- CSe2 (space group P42/mnm), at 1.5 GPa: TASK (remark: doubtful) electron effective mass m* 1.17 m_0
- CaZnOTe (space group P6_3mc, #186): TM electron effective mass m* 0.26 m_0
- HfTiFe3P2 (space group R3m, #160): DFT-PBEsol (remark: doubtful) electron effective mass m* 2.22 m_0
- Sc3Y2Ga2N7 (space group R3m, #160), lattice parameters set to Sc3In2Ga2N7 values: HLE16 electron effective mass m* 0.44 m_0